DFT results

Sr2Al2O5 (space group Ima2, orthorhombic)
functional: r²SCAN
theoretical Eg (direct): 3.57 eV